Computed values

RuFe2Ba3O9 [No. 186] / r2SCAN+U / cell volume per atom 13.4 Å³/atom
HgCuRb2Br6 [No. 14] / r2SCAN+U+rVV10 / cell volume per atom 31.4 Å³/atom